When an adatom of Cl on free-standing monolayer arsenene (buckled honeycomb) is calculated with hybrid DFT (HSE06), the highest stable charge is 1 e and the lowest stable charge is -1 e.
When Ru_Ba in tetragonal barium titanium oxide is calculated with DD-RSH-CAM (remark: the perfect host is probably unstable at 0 K; a charge may not be stable; a further charge may be stable; the carriers may be the host's own), the highest stable charge is 6 e.
When Be_B in h-boron nitride is calculated with r²SCAN+rVV10 with HSE06 band edges (remark: a further charge may be stable; this method missed its lab check), the highest stable charge is 0.00 e and the lowest stable charge is -1 e.
When F on O's site in α-quartz GeO2 [P3121] is calculated with r²SCAN with HSE06 band edges (remark: this method missed its lab check), the highest stable charge is 1 e and the lowest stable charge is -1 e.
When Br on C's site in 3C-SiC [F-43m] is calculated with DD-RSH-CAM (remark: a further charge may be stable), the highest stable charge is 3 e and the lowest stable charge is 0.00 e.
We ran DD-RSH-CAM on Sn on Sb's site in rhombohedral Sb2Te3 [R-3m] (remark: this method missed its lab check) and found that its highest stable charge is 0.00 e and its lowest stable charge is -1 e.
When C on As's site in cubic BAs [F-43m] is calculated with hybrid DFT (HSE06) (remark: not checked against measurements), the highest stable charge is 0.00 e and the lowest stable charge is -1 e.
When Mo_i in FeSi-type ruthenium monosilicide is calculated with r²SCAN with HSE06 band edges (remark: a lower state may be missing; a further charge may be stable; a charge may not be stable; this method missed its lab check), the highest stable charge is 3 e.
When Ni_Al in GaAl7N8 [Cm, #8] (ordered-alloy cell, site 2a, N coordination number 4, mean interatomic distance to these N atoms 1.90 Å) is calculated with hybrid DFT (HSE06) (remark: this method missed its lab check), the highest stable charge is 1 e and the lowest stable charge is -2 e.
When Bi on Zr's site in HfZrO4 [P21] (an ordered alloy) is calculated with DD-RSH-CAM (remark: this method missed its lab check), the highest stable charge is 1 e and the lowest stable charge is -1 e.
When Cl_i in α-gallia [R-3c, #167] is calculated with r²SCAN with HSE06 band edges (remark: a lower state may be missing; a further charge may be stable), the highest stable charge is 5 e.
We ran r²SCAN with HSE06 band edges on Ga_Zr in ZrSiO4 (zirconium orthosilicate) [I41/amd, #141] (remark: this method missed its lab check) and found that its highest stable charge is 1 e.
We ran hybrid DFT (HSE06) on Ga on Ce's site in ceria (CeO2) [Fm-3m] (remark: not checked against measurements) and found that its highest stable charge is 3 e and its lowest stable charge is -1 e.
We ran r²SCAN with HSE06 band edges on B_i in diamond cubic elemental silicon [Fd-3m, #227] (remark: a lower state may be missing; the guest may have taken a host atom's site; a further charge may be stable) and found that its highest stable charge is 1 e.
We ran r²SCAN+rVV10 with HSE06 band edges on F_As in In3AlAs4 [P-43m, #215] (atomically ordered alloy) and found that its highest stable charge is 2 e and its lowest stable charge is 0.00 e.
When interstitial Au in diamond-cubic Ge [Fd-3m] is calculated with r²SCAN with HSE06 band edges (remark: a lower state may be missing; this method missed its lab check), the highest stable charge is 1 e.